formula & space group & system & method & largest wavenumber from the one-atom partial Hessian (rest of the lattice frozen) [cm^-1] & second-highest vibrational wavenumber from the single-atom partial Hessian (all other atoms frozen) [cm^-1] & lowest principal Einstein frequency of the atom with the rest of the lattice held fixed [cm^-1] \\
\hline
diamond cubic Si & Fd-3m & N on Si's site next to Se on Si's site, charge +1, C3v symmetry, atom: the defect's N, with 3 Si as neighbours & DFT-r2SCAN & 616 & 609 & 352 \\